DFT results

tetragonal rutile stannic oxide, cobalt-for-tin substitution (Co_Sn), neutral spin-1/2 center, direction-averaged by PBEsol (partly with r2SCAN force constants) + T-matrix and Boltzmann transport (remark: the same calculation in r2SCAN missed its lab check; leaves out scattering by the defect's spin or reorientation; sensitive to a small gap between the defect's levels) -> threshold defect concentration (lowering the lattice thermal conductivity at 300 K by 10%) 4.8e+19 cm⁻³, threshold defect concentration (lowering the lattice thermal conductivity at 300 K by 50%) 8.2e+20 cm⁻³
zinc-blende ZnSe [F-43m], Sb on Se's site, charge -1, no free-carrier scattering by HSE06 (partly with r2SCAN force constants) + T-matrix and Boltzmann transport (remark: the same calculation in r2SCAN missed its lab check on dopants that give free carriers; the defect's scattering is probably a little low; the change in the bonds probably reaches beyond the atoms calculated) -> threshold defect concentration (lowering the lattice thermal conductivity at 300 K by 10%) 6e+19 cm⁻³
IGZO [R3m, no. 160], yttrium-for-zinc substitution (Y_Zn), orientationally averaged, ordered configuration, +1 charge state, without scattering by free carriers by r2SCAN + T-matrix and Boltzmann transport (remark: this method missed its lab check on dopants that give free carriers; the defect's scattering is probably a little low; the real, disordered material conducts heat much less well) -> threshold defect concentration (lowering the lattice thermal conductivity at 300 K by 50%) 8e+20 cm⁻³
diamond (carbon), substitutional iodine impurity (I_C), q = +2, S = 1/2, no scattering by free electrons or holes by HSE06 (partly with r2SCAN force constants) + T-matrix and Boltzmann transport (remark: the same calculation in r2SCAN missed its lab check on dopants that give free carriers; leaves out scattering by the defect's spin or reorientation; from a small supercell, whose images affect the defect strongly) -> threshold defect concentration (lowering the lattice thermal conductivity at 300 K by 10%) 6.3e+17 cm⁻³, threshold defect concentration (lowering the lattice thermal conductivity at 300 K by 50%) 9.3e+18 cm⁻³